At the PET-OMat-S (machine-learned potential) level, Sr4Sn2Sb3P [Cm] shows a formation energy of -0.73 eV atom⁻¹.

At the HISS level, the (010) face of Zr₅In [Cmmm] (thickness t = 20.4 Å) shows a calculated band gap E_g of 0.00 eV.

At the mBEEF level, MgHf₂Ir₃ [P4/mmm] (remark: doubtful: it includes the strain energy of another functional's geometry) shows a formation energy of -0.86 eV atom⁻¹.

At the r²SCAN level, CsCd₂BO₃Cl₂ [R32] shows a G_H of 7.61 GPa, an E_VRH of 20.73 GPa, a c11 of 58.80 GPa, a c12 of 26.93 GPa, a c13 of 17.65 GPa and a c33 of 21.55 GPa.

At the rev-vdW-DF2 level, the (001) face of Rh₅CuAl₆ [Immm] (thickness t = 12.8 Å) shows a work function Φ of 4.96 eV.

At the r²SCAN level, neutral V(Ca) in CaLaPd₂As₂ [P3̄m1] (cell size N_atoms = 24) shows an electronic DOS in a window of about ±0.4 eV centered on the Fermi energy of 0.467 states/eV per atom.

According to r²SCAN, the (110) face of HfNi₂Te₃ [C2/m] (thickness t = 11.2 Å) has a mean nearest-neighbour distance of 2.550 Å, a film thickness (nucleus to nucleus) of 11.49 Å and a shortest interatomic distance d_min of 2.420 Å.

At the r²SCAN level, neutral V(Ca) in Ca₂Cu₃AlGe₄ [P4̄m2] (cell size N_atoms = 30) shows an average outward relaxation of the first-neighbor shell around the defect of -0.018 Å and a greatest distance moved by any host atom of 0.059 Å.